{"formula": "tetragonal BeCN2", "sg": "I-42d, No. 122", "case": "S_N", "xc": "r²SCAN with HSE06 band edges", "transition level above valence band (+1/-1) [eV]": 2.92, "transition level below conduction band (+1/-1) [eV]": 2.88, "transition level above valence band (-1/-2) [eV]": 5.03, "transition level below conduction band (-1/-2) [eV]": 0.78, "transition level above valence band (-2/-3) [eV]": 5.20, "transition level below conduction band (-2/-3) [eV]": 0.61}
{"formula": "hexagonal BaHfSi3O9", "sg": "P-6c2, No. 188", "case": "N_O, site 6k at 0.42 0.28 0.25, in the growth that favours it most", "xc": "r²SCAN with HSE06 band edges", "remark": "further charges may be stable", "formation energy with Fermi level in mid gap [eV]": 1.54}